First-principles data

Formula & Symmetry & Functional & Result \\
\hline
UCuO$_{4}$ & P2$_{1}$/c, #14 & r2SCAN meta-GGA & absolute value of the spin moment μ$_{S}$ at the Cu site (SOC included) 0.64 Bohr magnetons \\
CrBaIO$_{6}$ & P312, #149 & r2SCAN meta-GGA & net magnetization 0.00 μ_B/atom \\
NiCoNbB$_{2}$ & I-4m2, #119 & r2SCAN meta-GGA & computed electronic band gap 0.00 eV \\
FeAg$_{2}$GeS$_{4}$ & I-42m, #121 & HSE06 hybrid DFT & computed electronic band gap 2.17 eV \\